Computed values

LaAg3(CN)6·3H2O in P63/mcm | r2SCAN+rVV10 | rms thermal displacement of Ag atoms parallel to c at 298 K: 0.128 Å | rms displacement of Ag perpendicular to c at 298 K: 0.183 Å | rms thermal displacement of La atoms parallel to c at 298 K: 0.080 Å | rms displacement of La perpendicular to c at 298 K: 0.110 Å | rms thermal displacement of C atoms parallel to c at 298 K: 0.119 Å | rms displacement of C perpendicular to c at 298 K: 0.163 Å
AlPO4·2H2O in P21/c | r2SCAN | Al a-axis RMS displacement at 298 K: 0.067 Å | root mean square displacement (RMSD) of Al along the crystallographic b axis at 298 K: 0.070 Å | rms thermal displacement of Al atoms parallel to c at 298 K: 0.076 Å | H a-axis RMS displacement at 298 K: 0.143 Å | root mean square displacement (RMSD) of H along the crystallographic b axis at 298 K: 0.177 Å | rms thermal displacement of H atoms parallel to c at 298 K: 0.168 Å
Ca6P3N in R-3 | r2SCAN+rVV10 | rms thermal displacement of Ca atoms parallel to c at 298 K: 0.121 Å | rms displacement of Ca perpendicular to c at 298 K: 0.102 Å | rms thermal displacement of P atoms parallel to c at 298 K: 0.123 Å | rms displacement of P perpendicular to c at 298 K: 0.098 Å | rms thermal displacement of N atoms parallel to c at 298 K: 0.108 Å | rms displacement of N perpendicular to c at 298 K: 0.097 Å
Ba2Ni(OH)6 in P21/c | r2SCAN+U | O a-axis RMS displacement at 298 K: 0.123 Å | root mean square displacement (RMSD) of O along the crystallographic b axis at 298 K: 0.123 Å | rms thermal displacement of O atoms parallel to c at 298 K: 0.118 Å | H a-axis RMS displacement at 298 K: 0.177 Å | root mean square displacement (RMSD) of H along the crystallographic b axis at 298 K: 0.186 Å | rms thermal displacement of H atoms parallel to c at 298 K: 0.169 Å
La7GdO12 in I212121 | r2SCAN | La a-axis RMS displacement at 298 K: 0.072 Å | root mean square displacement (RMSD) of La along the crystallographic b axis at 298 K: 0.072 Å | rms thermal displacement of La atoms parallel to c at 298 K: 0.072 Å | Gd a-axis RMS displacement at 298 K: 0.068 Å | root mean square displacement (RMSD) of Gd along the crystallographic b axis at 298 K: 0.070 Å | rms thermal displacement of Gd atoms parallel to c at 298 K: 0.069 Å
Gd2NBr3 in P-1 | r2SCAN+rVV10 | Gd a-axis RMS displacement at 298 K: 0.099 Å | root mean square displacement (RMSD) of Gd along the crystallographic b axis at 298 K: 0.102 Å | rms thermal displacement of Gd atoms parallel to c at 298 K: 0.096 Å | N a-axis RMS displacement at 298 K: 0.097 Å | root mean square displacement (RMSD) of N along the crystallographic b axis at 298 K: 0.107 Å | rms thermal displacement of N atoms parallel to c at 298 K: 0.092 Å
CaScAlSiO6 in P21/c | r2SCAN | O a-axis RMS displacement at 298 K: 0.078 Å | root mean square displacement (RMSD) of O along the crystallographic b axis at 298 K: 0.082 Å | rms thermal displacement of O atoms parallel to c at 298 K: 0.077 Å
PbFeP2O7 in P21/c | r2SCAN+U | P a-axis RMS displacement at 298 K: 0.078 Å | root mean square displacement (RMSD) of P along the crystallographic b axis at 298 K: 0.075 Å | rms thermal displacement of P atoms parallel to c at 298 K: 0.080 Å | O a-axis RMS displacement at 298 K: 0.105 Å | root mean square displacement (RMSD) of O along the crystallographic b axis at 298 K: 0.101 Å | rms thermal displacement of O atoms parallel to c at 298 K: 0.109 Å
BaAs2O6 in C2/c | r2SCAN | O a-axis RMS displacement at 298 K: 0.096 Å | root mean square displacement (RMSD) of O along the crystallographic b axis at 298 K: 0.094 Å | rms thermal displacement of O atoms parallel to c at 298 K: 0.095 Å
BaMnPF in P4/nmm | r2SCAN | rms thermal displacement of Ba atoms parallel to c at 298 K: 0.091 Å | rms displacement of Ba perpendicular to c at 298 K: 0.091 Å | rms thermal displacement of Mn atoms parallel to c at 298 K: 0.094 Å | rms displacement of Mn perpendicular to c at 298 K: 0.084 Å | rms thermal displacement of P atoms parallel to c at 298 K: 0.091 Å | rms displacement of P perpendicular to c at 298 K: 0.086 Å
alpha-copper pyroarsenate | r2SCAN | Cu a-axis RMS displacement at 298 K: 0.120 Å | root mean square displacement (RMSD) of Cu along the crystallographic b axis at 298 K: 0.073 Å | rms thermal displacement of Cu atoms parallel to c at 298 K: 0.110 Å | As a-axis RMS displacement at 298 K: 0.093 Å | root mean square displacement (RMSD) of As along the crystallographic b axis at 298 K: 0.077 Å | rms thermal displacement of As atoms parallel to c at 298 K: 0.084 Å
trititanium pentoxide (Ti3O5) in C2/m | r2SCAN+U | Ti a-axis RMS displacement at 298 K: 0.065 Å | root mean square displacement (RMSD) of Ti along the crystallographic b axis at 298 K: 0.065 Å | rms thermal displacement of Ti atoms parallel to c at 298 K: 0.064 Å | O a-axis RMS displacement at 298 K: 0.073 Å | root mean square displacement (RMSD) of O along the crystallographic b axis at 298 K: 0.078 Å | rms thermal displacement of O atoms parallel to c at 298 K: 0.073 Å